anisotropic Eliashberg theory in r2SCAN predicts that rhombohedral Sc₄N₃ (R3̄m) has a superconducting transition temperature from anisotropic Eliashberg theory in r2SCAN, including any correction for spin-orbit coupling of 0.0 K.